First-principles data

| crystal | symmetry | system | theory | remark | result |
|---|---|---|---|---|---|
| Y3RuAu2 (110) | P4/mmm | 9.8 Å slab | vdW-DF2 | - | density of states within about 0.2 eV of the Fermi energy 0.830 states/eV per atom |
| HfRu2Si2 (100) | I4/mmm | 4.0 Å slab | r2SCAN meta-GGA | - | workfunction 4.82 eV |
| chalcopyrite ZnSnP2 | I-42d | Br substituting for P, 1 in 16 | DFT (PBEsol) | - | substitution energy 0.95 eV |
| HfCo4As2 (100) | P4_2/mnm | 3.5 Å slab | HISS | doubtful: it includes the strain energy of another functional's geometry | surface energy 1.26 J/m2 |
| Sn3S2Se4 | - | neutral antisite selenium on the tin sublattice (SeSn) (next to 4 S and 2 Se) in a sheet, 27-atom cell, chemical potentials of the pure elements | DFT-LDA | doubtful: it includes the strain energy of another functional's geometry | E_f 1.67 eV |
| Cs2PbGe2Te4 | C2/m | - | r2SCAN meta-GGA | - | average volume per atom 38.0 Å³ per atom |
| WAl5 | P6_322 | - | r2SCAN meta-GGA | - | density of states within about 0.4 eV of the Fermi energy 0.188 states/eV per atom |
| TaNb2Ge2 | P4/mbm | indium-for-germanium substitution (InGe), 1 in every 12 substituted | HSE06 hybrid DFT | - | substitution energy 1.71 eV |
| BaZn2Al | R3m | (11-20) surface, 4.3 Å film | vdW-DF-cx | - | workfunction 2.62 eV |
| SrMgPd2Ga | I-4m2 | neutral interstitial strontium (Sr(i)), 25-atom cell, chemical potentials of the pure elements | DFT (PBEsol) | - | E_f 2.44 eV |
| CsBiSSe | R3m | - | WC | - | calculated energy band gap 1.06 eV |
| B8 magnesium telluride | - | yttrium-for-magnesium substitution (YMg), 1 in every 18 substituted | DFT (PBEsol) | doubtful | total spin magnetic moment of the cell 0.497 μB; maximum local spin moment 0.160 μB |
| Ti4In2C | I41/amd | (001) surface, 19.1 Å film | DFT (PBEsol) | - | surface energy 1.28 J/m2 |
| TaNb12Sb3 | Pmmm | neutral Nb vacancy (site 1 of 5), 32-atom cell | r2SCAN meta-GGA | - | density of states within about 0.4 eV of the Fermi energy 0.797 states/eV per atom |
| ZrP2O6F2 | - | neutral O vacancy in a sheet, 33-atom cell | HISS | doubtful | ionization potential (IP) 8.87 eV |
| Ca2W2N5 (001) | C2/m | 11.4 Å slab | r2SCAN meta-GGA | - | surface energy 0.82 J/m2 |
| Fe4Co | Fmmm | (010) surface, 5.9 Å film | DFT (PBEsol) | - | calculated energy band gap 0.00 eV |
| InSbS4 | P2/m | 2D form, 1-layer | r2SCAN-L | - | EA 5.78 eV |
| hexagonal cesium vanadium trichloride (11-20) | - | 7.2 Å slab | HSE06 hybrid DFT | not the ground state | calculated energy band gap 2.99 eV |
| CoPdSi4 | R-3m | (11-20) surface, 3.9 Å film | r2SCAN meta-GGA | - | average nearest-neighbor distance ⟨dNN⟩ 2.329 Å; geometric slab thickness excluding atomic radii 2.270 Å; shortest interatomic distance 2.256 Å |
| Zr3Zn4Se | I4/mcm | In substituting for Zn, 1 in 16 | DFT (PBEsol) | - | substitution energy 0.39 eV |
| Ru2IrRhCo3 | Pm | - | PET-OMat-S (machine-learned potential) | - | G_Hill 130.9 GPa; Young's modulus (Voigt–Reuss–Hill average) 326.7 GPa; highest phonon frequency at q = 0 for the cell used in the calculation 257.9 cm^-1; mixing enthalpy with respect to R3m Ru2Rh2Co3 and R3m Ru2Ir2Co3 -2.834 meV atom⁻¹; ν (Hill average) 0.248; longitudinal sound velocity vl (polycrystalline) 5.619 km s⁻¹ |
| MgCd2Zn4Te7 | R3m | neutral Mg interstitial, 42-atom cell | HSE06 hybrid DFT | - | calculated largest energy gap near the Fermi level 0.939 eV; calculated energy gap between occupied and unoccupied states 0.826 eV |
| Pt2PdB (100) | Cmcm | 8.4 Å slab | MACE-MPA-0 (machine-learned potential) | - | surface energy 1.64 J/m2 |